rhombohedral CdSnSb2 (11-20) (R3m, #160), film thickness 4.7 Å by PET-OMat-S (machine-learned potential) → surface energy per unit area 0.28 J/m2